chalcopyrite CuBSe2, substitutional Bi impurity at the Se site, 25% Bi by DFT-r2SCAN → lattice parameter c 9.821 angstrom, average distance from the dopant site to its 2 nearest neighbors 2.367 angstrom, change in cell volume per atom 9.286 %
(001) YSeO3F surface (space group P2_1/c, monoclinic), 10.6 Å film by DFT-PBEsol → electron affinity χ 3.40 eV
Co8Ge5Si3 (space group R3), neutral Co-on-Ge antisite (site 3 of 3), 32-atom cell by r2SCAN+rVV10 → DOS near EF (about ±0.4 eV) 0.433 states/eV per atom, near-EF spin polarization -26.36 %, total spin moment ms of the cell 6.56 μ_B, maximum site-projected spin moment 1.982 μ_B
FePtPd2Ni4 intermetallic (space group Pmmm, orthorhombic), neutral Pt-on-Pd antisite, 32-atom cell by DFT-PBEsol → mean outward displacement of first-shell atoms from the defect site -0.001 angstrom, maximum atomic displacement in the host lattice 0.013 angstrom